{"compound": "ScInN₂", "space_group": "No. 187", "system": "uniaxial [0001] strain of +2.4%", "method": "PBEsol", "remark": "without LO-TO splitting", "highest phonon wavenumber at q = 0 (without LO–TO splitting) [cm^-1]": 552}
{"compound": "Ge3Si3P8", "space_group": "Pm", "method": "PET-OMat-S (machine-learned potential)", "remark": "without LO-TO splitting", "highest phonon wavenumber at q = 0 (without LO–TO splitting) [cm^-1]": 511}
{"compound": "CaAuAs", "space_group": "No. 194", "method": "r2SCAN", "remark": "without LO-TO splitting", "highest phonon wavenumber at q = 0 (without LO–TO splitting) [cm^-1]": 216}
{"compound": "B2NP", "space_group": "R3m", "method": "LDA", "remark": "without LO-TO splitting", "highest phonon wavenumber at q = 0 (without LO–TO splitting) [cm^-1]": 1014}